formula & case & theory & remark & result \\
\hline
amorphous oxide with a metal composition of In:Ga:Zn = 2:1:2 & Zn atom (neighbours O at 1.85, 1.91 and 2.10 Å; nearest metal Zn at 2.73 Å; 1.89 Å from the defect) at an O vacancy (charge +1; the missing O was bonded to 1 In and 3 Zn; nearest metals Zn at 1.6 Å, Zn at 1.9 Å, In at 2.5 Å, Zn at 3.2 Å and Zn at 3.5 Å) & HSE06 on r²SCAN geometries & a learned potential made the glass; this form is never the stable one in HSE06 & s-orbital spin population in the atom's PAW sphere 0.037 electrons; l = 1 projected spin population in the atom's PAW augmentation sphere 0.042 electrons; n$_{d}$↑ − n$_{d}$↓ in the atom's PAW sphere 0.013 electrons \\
amorphous indium-gallium oxide (3:1 In:Ga) & O atom (neighbours In at 2.11 Å (which has 5 O), In at 2.17 Å (5 O), In at 2.28 Å (5 O), In at 2.33 Å (5 O); 2.75 Å from the defect) at an O vacancy (charge +1; the missing O was bonded to 4 In; nearest metals In at 2.0 Å, In at 2.2 Å, In at 2.3 Å, In at 3.0 Å and Ga at 3.2 Å) & HSE06 on r²SCAN geometries & a learned potential made the glass; it may ionize in a larger cell; this form is never the stable one in HSE06 & s-orbital spin population in the atom's PAW sphere 0.009 electrons; l = 1 projected spin population in the atom's PAW augmentation sphere 0.047 electrons \\
amorphous oxide with a metal composition of In:Ga:Zn = 5:1:6 & O atom (neighbours Zn at 1.95 Å (which has 4 O), Zn at 2.07 Å (3 O), In at 2.24 Å (5 O), In at 2.30 Å (6 O); 2.66 Å from the defect) at an O vacancy holding one H (charge 0; as H on metal; the missing O was bonded to 1 In and 3 Zn; nearest metals Zn at 1.9 Å, Zn at 2.0 Å, In at 2.2 Å, Zn at 2.2 Å and Zn at 3.1 Å) & HSE06 on r²SCAN geometries & a learned potential made the glass; it may ionize in a larger cell; this form is never the stable one in HSE06 & s-orbital spin population in the atom's PAW sphere 0.005 electrons; l = 1 projected spin population in the atom's PAW augmentation sphere 0.025 electrons \\
amorphous InGaZnO$_{4}$ with a low mass density of 5.53 g cm⁻³ & O atom (neighbours In at 2.13 Å (which has 4 O), In at 2.21 Å (4 O), In at 2.28 Å (5 O), In at 2.29 Å (6 O); 3.08 Å from the defect) at an O vacancy (charge +1; the missing O was bonded to 4 In; nearest metals In at 2.2 Å, In at 2.3 Å, In at 2.5 Å, In at 2.5 Å and Ga at 3.5 Å) & HSE06 on r²SCAN geometries & a learned potential made the glass; this form is never the stable one in HSE06 & s-orbital spin population in the atom's PAW sphere 0.012 electrons; l = 1 projected spin population in the atom's PAW augmentation sphere 0.092 electrons \\
amorphous Ga$_{2}$O$_{3}$ (a-Ga$_{2}$O$_{3}$) & Ga atom (neighbours O at 1.82, 1.85, 1.88 and 1.88 Å; nearest metal Ga at 2.90 Å; 3.18 Å from the defect) at an O vacancy holding one H (charge 0; as H on metal; the missing O was bonded to 3 Ga; nearest metals Ga at 1.8 Å, Ga at 1.8 Å, Ga at 2.5 Å, Ga at 3.1 Å and Ga at 3.4 Å) & DFT-r2SCAN & a learned potential made the glass; this form is never the stable one in HSE06 & s-orbital spin population in the atom's PAW sphere 0.005 electrons; l = 1 projected spin population in the atom's PAW augmentation sphere 0.005 electrons; n$_{d}$↑ − n$_{d}$↓ in the atom's PAW sphere 0.001 electrons \\
amorphous In$_{2}$O$_{3}$ (a-In$_{2}$O$_{3}$) & In atom (neighbours O at 2.05, 2.10, 2.13, 2.15 and 2.27 Å; nearest metal In at 3.15 Å; 4.4 Å from the defect) at an O vacancy (charge +1; the missing O was bonded to 3 In; nearest metals In at 1.9 Å, In at 2.0 Å, In at 2.9 Å, In at 3.6 Å and In at 3.7 Å) & HSE06 on r²SCAN geometries & a learned potential made the glass; it may ionize in a larger cell; this form is never the stable one in HSE06 & s-orbital spin population in the atom's PAW sphere 0.005 electrons; l = 1 projected spin population in the atom's PAW augmentation sphere 0.003 electrons; n$_{d}$↑ − n$_{d}$↓ in the atom's PAW sphere 0.001 electrons \\
amorphous oxide with a metal composition of In:Ga:Zn = 2:3:1 & Ga atom (neighbours O at 1.81, 1.81 and 1.84 Å; nearest metal In at 3.01 Å; 1.91 Å from the defect) with the most spin in its sphere at an O vacancy (charge +1; the missing O was bonded to 2 In and 2 Ga; nearest metals Ga at 1.9 Å, In at 2.0 Å, In at 2.6 Å, Ga at 2.7 Å and Zn at 3.0 Å) & HSE06 on r²SCAN geometries & a learned potential made the glass; this form is never the stable one in HSE06 & s-orbital spin population in the atom's PAW sphere 0.060 electrons; l = 1 projected spin population in the atom's PAW augmentation sphere 0.088 electrons; n$_{d}$↑ − n$_{d}$↓ in the atom's PAW sphere 0.014 electrons \\
amorphous oxide with a metal composition of In:Ga:Zn = 1:3:6 & H atom (neighbours Ga at 1.78 Å (which has 5 O); nearest O at 2.40 and 2.46 Å) with the most spin in its sphere at interstitial H (charge 0; as H on metal; nearest metals Ga at 1.8 Å, Ga at 2.5 Å, Zn at 2.7 Å, Zn at 3.1 Å and Zn at 3.3 Å) & HSE06 on r²SCAN geometries & a learned potential made the glass; this form is never the stable one in HSE06 & s-orbital spin population in the atom's PAW sphere 0.275 electrons \\
amorphous oxide with a metal composition of In:Ga:Zn = 1:1:4 & O atom (neighbours Ga at 1.81 Å (which has 3 O), Zn at 1.99 Å (4 O), In at 2.11 Å (6 O); 2.96 Å from the defect) at an O vacancy (charge +1; the missing O was bonded to 1 Ga and 2 Zn; nearest metals Zn at 1.8 Å, Ga at 1.9 Å, Zn at 2.3 Å, Zn at 3.5 Å and Zn at 3.6 Å) & LAK on r²SCAN geometries & a learned potential made the glass; this form is never the stable one in HSE06 & s-orbital spin population in the atom's PAW sphere 0.007 electrons; l = 1 projected spin population in the atom's PAW augmentation sphere 0.091 electrons \\
amorphous In-Ga-Zn oxide (In:Ga:Zn = 1:1:2) & O atom (neighbours Ga at 1.84 Å (which has 4 O), Ga at 1.88 Å (3 O), Zn at 1.99 Å (4 O); 2.9 Å from the defect) at an O vacancy (charge +1; the missing O was bonded to 2 Ga and 1 Zn; nearest metals Ga at 1.7 Å, Ga at 2.2 Å, Ga at 3.1 Å, Zn at 3.3 Å and Zn at 3.4 Å) & DFT-r2SCAN & a learned potential made the glass; this form is never the stable one in HSE06 & s-orbital spin population in the atom's PAW sphere 0.011 electrons; l = 1 projected spin population in the atom's PAW augmentation sphere 0.056 electrons \\
amorphous oxide with a metal composition of In:Ga:Zn = 1:2:1 & In atom (neighbours O at 2.09, 2.11, 2.18, 2.21 and 2.23 Å; nearest metal Ga at 2.88 Å; 2.44 Å from the defect) at an O vacancy (charge +1; the missing O was bonded to 3 In and 1 Ga; nearest metals In at 2.4 Å, In at 2.4 Å, In at 2.6 Å, Ga at 2.9 Å and Zn at 3.1 Å) & DFT-r2SCAN & a learned potential made the glass; it may ionize in a larger cell; this form is never the stable one in HSE06 & s-orbital spin population in the atom's PAW sphere 0.019 electrons; l = 1 projected spin population in the atom's PAW augmentation sphere 0.006 electrons; n$_{d}$↑ − n$_{d}$↓ in the atom's PAW sphere 0.002 electrons \\
amorphous indium-zinc oxide (1:5 In:Zn) & Zn atom (neighbours O at 1.86, 1.90 and 1.95 Å; nearest metal Zn at 2.68 Å; 2.42 Å from the defect) at an O vacancy (charge +1; the missing O was bonded to 1 In and 3 Zn; nearest metals Zn at 2.0 Å, In at 2.0 Å, Zn at 2.3 Å, Zn at 2.4 Å and Zn at 3.6 Å) & LAK on r²SCAN geometries & a learned potential made the glass; this form is never the stable one in HSE06 & s-orbital spin population in the atom's PAW sphere 0.000 electrons; l = 1 projected spin population in the atom's PAW augmentation sphere 0.009 electrons; n$_{d}$↑ − n$_{d}$↓ in the atom's PAW sphere 0.009 electrons \\
amorphous oxide with a metal composition of In:Ga:Zn = 3:1:2 & Zn atom (neighbours O at 1.89, 1.99 and 2.06 Å; nearest metal Zn at 2.82 Å; 2.08 Å from the defect) with the most spin in its sphere at an O vacancy (charge +1; the missing O was bonded to 1 In, 1 Ga and 2 Zn; nearest metals Zn at 2.1 Å, Zn at 2.1 Å, In at 2.5 Å, Ga at 2.9 Å and Ga at 3.2 Å) & HSE06 on r²SCAN geometries & a learned potential made the glass; it may ionize in a larger cell; this form is never the stable one in HSE06 & s-orbital spin population in the atom's PAW sphere 0.070 electrons; l = 1 projected spin population in the atom's PAW augmentation sphere 0.050 electrons; n$_{d}$↑ − n$_{d}$↓ in the atom's PAW sphere -0.001 electrons \\
amorphous oxide with a metal composition of In:Ga:Zn = 2:1:3 & In atom (neighbours O at 2.08, 2.13, 2.13, 2.15, 2.16 and 2.56 Å; nearest metal Zn at 2.99 Å; 4.53 Å from the defect) at an O vacancy holding one H (charge 0; as H on metal; the missing O was bonded to 1 In and 3 Zn; nearest metals Zn at 1.9 Å, Zn at 2.2 Å, In at 2.2 Å, Zn at 2.4 Å and Zn at 3.2 Å) & HSE06 on r²SCAN geometries & a learned potential made the glass; it may ionize in a larger cell; this form is never the stable one in HSE06 & s-orbital spin population in the atom's PAW sphere 0.003 electrons; l = 1 projected spin population in the atom's PAW augmentation sphere 0.003 electrons; n$_{d}$↑ − n$_{d}$↓ in the atom's PAW sphere 0.001 electrons \\
amorphous In-Ga-Zn oxide (In:Ga:Zn = 4:1:1) & O atom (neighbours Ga at 1.79 Å (which has 3 O), Zn at 1.90 Å (4 O), In at 2.08 Å (6 O); 3.0 Å from the defect) at an O vacancy (charge +1; the missing O was bonded to 1 In, 1 Ga and 2 Zn; nearest metals Ga at 1.8 Å, In at 2.3 Å, Zn at 2.3 Å, Zn at 2.5 Å and Zn at 3.4 Å) & DFT-r2SCAN & a learned potential made the glass; it may ionize in a larger cell; this form is never the stable one in HSE06 & s-orbital spin population in the atom's PAW sphere 0.006 electrons; l = 1 projected spin population in the atom's PAW augmentation sphere 0.042 electrons \\
amorphous In-Zn oxide (In:Zn = 1:1) & In atom (neighbours O at 2.06, 2.08 and 2.23 Å; nearest metal In at 3.13 Å; 1.88 Å from the defect) with the most spin in its sphere at an O vacancy (charge +1; the missing O was bonded to 3 In; nearest metals In at 1.9 Å, In at 2.1 Å, In at 2.7 Å, Zn at 3.0 Å and Zn at 3.3 Å) & LAK on r²SCAN geometries & a learned potential made the glass; this form is never the stable one in HSE06 & s-orbital spin population in the atom's PAW sphere 0.072 electrons; l = 1 projected spin population in the atom's PAW augmentation sphere 0.079 electrons; n$_{d}$↑ − n$_{d}$↓ in the atom's PAW sphere 0.002 electrons \\
amorphous oxide with a metal composition of In:Ga:Zn = 3:1:1 & O atom (neighbours Ga at 1.84 Å (which has 3 O), In at 2.13 Å (5 O), In at 2.41 Å (6 O); 3.22 Å from the defect) at an O vacancy (charge +1; the missing O was bonded to 2 In, 1 Ga and 1 Zn; nearest metals Ga at 1.9 Å, In at 2.4 Å, In at 2.5 Å, Zn at 2.5 Å and In at 3.6 Å) & LAK on r²SCAN geometries & a learned potential made the glass; it may ionize in a larger cell; this form is never the stable one in HSE06 & s-orbital spin population in the atom's PAW sphere 0.007 electrons; l = 1 projected spin population in the atom's PAW augmentation sphere 0.028 electrons \\
amorphous In-Ga-Zn oxide (In:Ga:Zn = 5:1:3) & O atom (neighbours Zn at 2.02 Å (which has 5 O), In at 2.15 Å (6 O), In at 2.22 Å (6 O), In at 2.22 Å (6 O); 2.43 Å from the defect) at interstitial H (charge 0; as H on metal; nearest metals Zn at 1.7 Å, In at 2.7 Å, In at 2.9 Å, Zn at 2.9 Å and In at 3.5 Å) & DFT-r2SCAN & a learned potential made the glass; the structure isn't a minimum in HSE06; this form is never the stable one in HSE06 & s-orbital spin population in the atom's PAW sphere 0.005 electrons; l = 1 projected spin population in the atom's PAW augmentation sphere 0.098 electrons \\
amorphous In-Ga oxide (In:Ga = 1:1) & Ga atom (neighbours O at 1.82, 1.84, 1.86 and 2.20 Å; nearest metal Ga at 2.89 Å; 2.19 Å from the defect) at an O vacancy (charge +1; the missing O was bonded to 3 Ga; nearest metals Ga at 1.9 Å, Ga at 2.2 Å, Ga at 2.2 Å, Ga at 3.3 Å and In at 3.3 Å) & LAK on r²SCAN geometries & a learned potential made the glass; it may ionize in a larger cell; this form is never the stable one in HSE06 & s-orbital spin population in the atom's PAW sphere 0.009 electrons; l = 1 projected spin population in the atom's PAW augmentation sphere 0.009 electrons; n$_{d}$↑ − n$_{d}$↓ in the atom's PAW sphere 0.003 electrons \\
amorphous indium-zinc oxide (1:2 In:Zn) & In atom (neighbours O at 2.05, 2.08, 2.10, 2.18 and 2.63 Å; nearest metal Zn at 2.89 Å; 2.15 Å from the defect) at an O vacancy (charge +1; the missing O was bonded to 2 In and 1 Zn; nearest metals Zn at 1.7 Å, In at 2.1 Å, In at 2.1 Å, Zn at 2.9 Å and Zn at 3.2 Å) & HSE06 on r²SCAN geometries & a learned potential made the glass; this form is never the stable one in HSE06 & s-orbital spin population in the atom's PAW sphere 0.006 electrons; l = 1 projected spin population in the atom's PAW augmentation sphere 0.012 electrons; n$_{d}$↑ − n$_{d}$↓ in the atom's PAW sphere 0.013 electrons \\
amorphous Ga-Zn oxide (Ga:Zn = 1:1) & Zn atom (neighbours O at 1.98, 2.00, 2.05 and 2.16 Å; H at 1.76 Å; nearest metal Ga at 3.05 Å; 1.76 Å from the defect) at interstitial H (charge 0; as H on metal; nearest metals Zn at 1.8 Å, Ga at 2.6 Å, Ga at 2.7 Å, Ga at 2.8 Å and Ga at 2.9 Å) & HSE06 on r²SCAN geometries & a learned potential made the glass; this form is never the stable one in HSE06 & s-orbital spin population in the atom's PAW sphere 0.002 electrons; l = 1 projected spin population in the atom's PAW augmentation sphere 0.018 electrons; n$_{d}$↑ − n$_{d}$↓ in the atom's PAW sphere 0.057 electrons \\
amorphous Ga-Zn oxide (Ga:Zn = 1:5) & Zn atom (neighbours O at 1.95, 1.98 and 2.04 Å; H at 1.69 Å; nearest metal Zn at 2.74 Å; 1.69 Å from the defect) at interstitial H (charge 0; as H on metal; nearest metals Zn at 1.7 Å, Zn at 1.7 Å, Ga at 2.9 Å, Zn at 3.0 Å and Zn at 3.1 Å) & LAK on r²SCAN geometries & a learned potential made the glass; the structure isn't a minimum in HSE06; this form is never the stable one in HSE06 & s-orbital spin population in the atom's PAW sphere 0.002 electrons; l = 1 projected spin population in the atom's PAW augmentation sphere 0.020 electrons; n$_{d}$↑ − n$_{d}$↓ in the atom's PAW sphere 0.028 electrons \\
amorphous gallium-zinc oxide (1:2 Ga:Zn) & Zn atom (neighbours O at 1.92, 1.95, 2.00 and 2.12 Å; nearest metal Zn at 2.77 Å; 5.04 Å from the defect) at an O vacancy (charge +1; the missing O was bonded to 1 Ga and 3 Zn; nearest metals Ga at 2.0 Å, Zn at 2.1 Å, Zn at 2.3 Å, Zn at 2.4 Å and Zn at 3.5 Å) & HSE06 on r²SCAN geometries & a learned potential made the glass; this form is never the stable one in HSE06 & s-orbital spin population in the atom's PAW sphere 0.003 electrons; l = 1 projected spin population in the atom's PAW augmentation sphere 0.003 electrons; n$_{d}$↑ − n$_{d}$↓ in the atom's PAW sphere 0.001 electrons \\
amorphous In-Ga-Zn oxide (In:Ga:Zn = 3:2:1) & In atom (neighbours O at 2.03, 2.05, 2.17, 2.21, 2.31 and 2.47 Å; nearest metal In at 3.07 Å; 4.82 Å from the defect) at an O vacancy (charge +1; the missing O was bonded to 2 In, 1 Ga and 1 Zn; nearest metals Ga at 2.0 Å, Zn at 2.5 Å, In at 2.7 Å, In at 3.1 Å and In at 3.6 Å) & DFT-r2SCAN & a learned potential made the glass; it may ionize in a larger cell; this form is never the stable one in HSE06 & s-orbital spin population in the atom's PAW sphere 0.006 electrons; l = 1 projected spin population in the atom's PAW augmentation sphere 0.002 electrons; n$_{d}$↑ − n$_{d}$↓ in the atom's PAW sphere 0.000 electrons \\
amorphous Ga-Zn oxide (Ga:Zn = 2:1) & Ga atom (neighbours O at 1.86, 1.87, 1.94, 1.95 and 2.21 Å; nearest metal Ga at 2.73 Å; 2.01 Å from the defect) at an O vacancy holding one H (charge 0; as H on metal; the missing O was bonded to 2 Ga and 1 Zn; nearest metals Ga at 1.9 Å, Ga at 2.0 Å, Zn at 2.1 Å, Ga at 2.6 Å and Zn at 3.1 Å) & HSE06 on r²SCAN geometries & a learned potential made the glass; this form is never the stable one in HSE06 & s-orbital spin population in the atom's PAW sphere 0.005 electrons; l = 1 projected spin population in the atom's PAW augmentation sphere 0.004 electrons; n$_{d}$↑ − n$_{d}$↓ in the atom's PAW sphere 0.001 electrons \\
amorphous oxide with a metal composition of In:Ga:Zn = 1:4:1 & Ga atom (neighbours O at 1.81, 1.86 and 1.87 Å; H at 1.62 Å; nearest metal Ga at 2.95 Å; 1.62 Å from the defect) at an O vacancy holding two H (charge +1; as two H on metals; the missing O was bonded to 3 Ga and 1 Zn; nearest metals Ga at 1.8 Å, Ga at 2.0 Å, Ga at 2.4 Å, Zn at 2.5 Å and Ga at 3.5 Å) & DFT-r2SCAN & a learned potential made the glass; the structure isn't a minimum in HSE06; this form is never the stable one in HSE06 & s-orbital spin population in the atom's PAW sphere 0.001 electrons; l = 1 projected spin population in the atom's PAW augmentation sphere 0.003 electrons; n$_{d}$↑ − n$_{d}$↓ in the atom's PAW sphere 0.001 electrons \\